| compound | system | functional | remark | result |
|---|---|---|---|---|
| reaction Rh(EtCp)(chd)* → Rh(chd)* + (EtCp)* on Rh(211) precovered with 7.9 NH per nm² | 1.78 nm² cell, chd: 1,3-cyclohexadiene | r2SCAN+rVV10//rev-vdW-DF2 | the same calculation in rev-vdW-DF2 missed its lab check on clean surfaces' barriers; only an estimate, as no saddle converged; the slab's lower magnetic state isn't used | E$_a$ from the adsorbed reactant 1.40 eV; E$_a$,app (from the gas-phase reactant) 0.02 eV |
| O$_2$* → 2 O* on CH$_3$-precovered Ru(0001) (5.9 CH$_3$/nm²) | surface cell area 1.02 nm² | RPBE//rev-vdW-DF2 | an adsorbed state may be short-lived | E$_a$ from the adsorbed reactant 0.06 eV |
| the reaction (CH3)2NNH2* → N(CH3)2* + NH2* on Ir(111) precovered with 2.9 PF3 per nm² | 1.03 nm² cell | RPBE//rev-vdW-DF2 | - | E$_a$ from the adsorbed reactant 0.25 eV; E$_{TS}$(covered) − E$_{TS}$(clean), both relative to the gas phase 0.13 eV |